DFT results

## aqueous conversion of [Fe(H3SiO4)2(H2O)4]⁺ (octahedral, sextet, ligand bound by 2 O, protonated at O ×6) to [Fe(H3SiO4)2(H2O)3]⁺ (trigonal bipyramidal, sextet, ligand bound by 2 O, protonated at O ×6), balanced by liquid water; ligand, in any protonation state: silicate
ωB97M-V/SMD//B3LYP-D4 with no outer waters results
remark: not checked against measurements
standard-state Gibbs free energy change (25 °C): 6.2 kJ/mol